formula & case & theory & remark & initial-state Zn 1s binding energy relative to the average for zinc in the defect-free film [eV] & initial-state Zn 1s core-level shift (CLS) from the same atom's binding energy in the pristine structure [eV] \\
\hline
amorphous InZnO_x (In/Zn = 1/3) & Zn atom (bonded to 4 O; 2.60 Å from the defect) at interstitial H (charge -1; as H on metal; nearest metals Zn at 1.7 Å, Zn at 1.7 Å, Zn at 2.6 Å, Zn at 2.6 Å and Zn at 2.7 Å) & r²SCAN & not checked against measurements; a learned potential made the glass; usually not the lowest form at this charge; without the cell's charged background, about 0.2 eV higher per unit of positive charge; with the core hole its sign may differ & 0.07 & -0.10 \\